At the vdW-DF2 level, La2NiCu intermetallic in Amm2, no. 38 (remark: doubtful: it includes the strain energy of another functional's geometry) shows a ΔE relative to P21/m of 3.43 meV/atom.
According to AM05, VHg in Pm-3m (remark: not the ground state; doubtful) has a ΔE relative to P21/m of 201.2 meV/atom.
At the BLYP level, BaBi2 in C2/m shows a ΔE relative to P21/m of 49.18 meV/atom.
At the TM level, KHCl2 in I4/mcm (remark: doubtful: it includes the strain energy of another functional's geometry) shows a ΔE relative to P21/m of -25.17 meV/atom.
At the HSEsol level, AuAg in Pm-3m (remark: doubtful: it includes the strain energy of another functional's geometry) shows a ΔE relative to P21/m of 41.72 meV/atom.
According to WC, strontium yttrium gold sulfide (SrYAuS3) in Cmcm, no. 63 (remark: doubtful: it includes the strain energy of another functional's geometry) has a ΔE relative to P21/m of -3.71 meV/atom.
At the PBE0 level, strontium scandium silver telluride (SrScAgTe3) in C2/m, no. 12 (remark: doubtful: it includes the strain energy of another functional's geometry) shows a ΔE relative to P21/m of 45.66 meV/atom.
At the vdW-DF3-opt2 level, CsRbAgBi intermetallic in Ama2, no. 40 (remark: doubtful: it includes the strain energy of another functional's geometry) shows a ΔE relative to P21/m of 6.99 meV/atom.
According to vdW-DF-cx, ε-plutonium (remark: not the ground state; doubtful: it includes the strain energy of another functional's geometry) has a ΔE relative to P21/m of 835.9 meV/atom.